Simulation summary

HfTiO$_4$ (hafnium titanate) (space group I$\bar{4}$m2, tetragonal), (100) slab, film 7.8 angstroms in thickness
functional: LDA+U
E$_{vac}$ − E$_{VBM}$: 7.02 eV

Sc$_2$GaN$_3$ (scandium gallium nitride) (space group I4/mmm, tetragonal), (001) slab, film 13.2 angstroms in thickness
functional: PW91
remark: doubtful: it includes the strain energy of another functional's geometry
specific surface energy: 0.88 J m⁻²